formula  space group  case  method  remark  result
gas-phase dissociation Cu(OtBu) → Cu + OtBu  -  -  B2GP-PLYP-D3(BJ)//ωB97X-D3(BJ)  not checked against measurements  bond dissociation energy (BDE) at 0 K 2.71 eV
amorphous indium-gallium oxide (1:5 In:Ga)  -  O atom (bonded to 1 In and 2 Ga; 2.66 Å from the defect) at an O vacancy (charge 0; the missing O was bonded to 4 Ga; nearest metals Ga at 1.3 Å, Ga at 1.6 Å, Ga at 2.3 Å, Ga at 2.3 Å and Ga at 3.4 Å)  r²SCAN  not checked against measurements; a learned potential made the glass; with the core hole its sign may differ  O 1s binding energy shift in the initial-state approximation, relative to the O mean in the pristine film 0.08 eV; initial-state O 1s core-level binding energy shift relative to the same atom in the defect-free structure 0.07 eV
unsupported (100) nanosheet comprising 4 cationic layers of t-HfO2 (P42/nmc)  -  orientation given in the axes of a 3.6 × 3.6 × 5.2 Å cell, both faces clean  r2SCAN+rVV10  not checked against measurements; the film left that phase as it relaxed, and what it became depends on the search  interlayer spacing between cation layers 1 and 2 (numbered from the surface, averaged over both faces) 1.113 Å; interlayer spacing between cation layers 2 and 3 (numbered from the surface, averaged over both faces) 2.599 Å
InGaZnO4  P2/m  Sn–vacancy defect pair (SnIn–VZn), row-type Ga/Zn arrangement, defect charge 0, spin state 1/2, In position with CN = 6 (O ligands, mean distance 2.19 Å), roughly C1-symmetric  r2SCAN on HSE06 geometries  this charge is never the stable one  summed spin population Σρ(Ga) -0.02 electrons; summed spin population Σρ(In) 0.00 electrons; summed spin population Σρ(O) 1.00 electrons; summed spin population Σρ(Sn) 0.00 electrons; summed spin population Σρ(Zn) 0.02 electrons